compound & case & method & remark & Arrhenius activation energy of the reaction from the adsorbed state at 250 °C [eV] & log10 k$_{fwd}$ (k$_{fwd}$ in s⁻¹, adsorbed reactant) at 250 °C \\
\hline
amorphous SiO2 with 4.1 OH per nm² & reaction O-H* + Ir(acac)3 → O-Ir(acac)2* + Hacac (Ir(acac)3 = tris(acetylacetonato)iridium) at a full inhibitor layer of (dimethylamino)trimethylsilane (bound by SiMe3(NMe2) + H* → SiC3H9* + C2H7N; 2.8 per nm²), 1.45 nm² cell, gas at 10 Pa & transition-state theory on rev-vdW-DF2//r²SCAN+rVV10 & not checked against measurements; crowded by its periodic images; from a constrained structure, not a true saddle; one patch of a glass that a learned potential made; the slab has a lower form; with estimated vibrations & 5.00 & -37.7 \\